DFT results

At the r2SCAN+rVV10 level, one Sb atom on substrate-free monolayer 1H-MoS2 with one vacant Mo site (remark: this method missed its lab check) shows an Eb at the lowest-energy site, relative to the free atom (positive = bound) of 4.53 eV, a transition-state energy for penetration relative to the free atom of -1.97 eV, an energy at the most stable site relative to bulk Sb of -1.74 eV, an energy change on moving one Sb atom from the bulk to the transition state for crossing the sheet of 0.82 eV, an energy at the global minimum site vs. adatom on the pristine sheet of -4.25 eV and an energy of the penetration transition state referenced to the adatom on the pristine sheet of -1.69 eV.
According to RPBE on r2SCAN+rVV10 geometries, lone Mo atom on a substrate-free h-BN monolayer having a divacancy (remark: the same calculation in r2SCAN+rVV10 missed its lab check) has an Eb at the lowest-energy site, relative to the free atom (positive = bound) of 6.98 eV, a transition-state energy for penetration relative to the free atom of -5.53 eV, an energy at the global minimum site vs. adatom on the pristine sheet of -7.11 eV and an energy of the penetration transition state referenced to the adatom on the pristine sheet of -5.66 eV.